DFT results

B2 La5 N6 (C2/m)
functional: r2SCAN meta-GGA
bulk resistivity at room temperature: 57 μΩ-cm

ZrTi2SnN (zirconium titanium tin nitride) (Cmcm)
functional: r2SCAN meta-GGA
bulk resistivity at room temperature: 45 μΩ-cm

CaZnSi (calcium zinc silicide) (P63/mmc)
functional: r2SCAN meta-GGA
bulk resistivity at room temperature: 47 μΩ-cm

Dy2Hg3Sn3 (Pmmm)
functional: r2SCAN meta-GGA
bulk resistivity at room temperature: 28 μΩ-cm

Ca2AlSi3 (calcium aluminum silicide) (Imm2)
functional: DFT (PBEsol)
bulk resistivity at room temperature: 39 μΩ-cm

intermetallic Zr2NiGa3 (Cm)
functional: r2SCAN meta-GGA
bulk resistivity at room temperature: 41 μΩ-cm

rock-salt LaSe (Fm-3m)
functional: r2SCAN meta-GGA
bulk resistivity at room temperature: 22 μΩ-cm
measured: resistivity 50 μΩ cm (NaCl type)

ErNi4P2 (erbium nickel phosphide) (P42/mnm)
functional: DFT (PBEsol)
bulk resistivity at room temperature: 40 μΩ-cm